First-principles data

Calculations on gaseous CoEt(CO)4 (name: tetracarbonyl(ethyl)cobalt) with ωB97X-D3(BJ) yield a shortest distance from the central cobalt atom to a ligand carbon atom of 1.809 Å, a longest center-to-ligand Co–C distance of 2.056 Å, a smallest C–Co–C bond angle of 84 degrees and a maximum bond angle θ(C-Co-C) of 180 degrees.